First-principles data

DFT-r2SCAN gives Cr at the Σ5 (001) twist boundary in body-centred cubic Mo (energetically preferred site, 0.99 nm² of boundary area per solute atom) a r_min(Cr–Mo) measured from the solute of 2.46 Å, a Q_Bader(Cr solute) of 0.21 e, a m_Hirshfeld of the Cr solute of 1.44 μ_B and a Voronoi volume V_V of solute Cr of 15.0 Å³.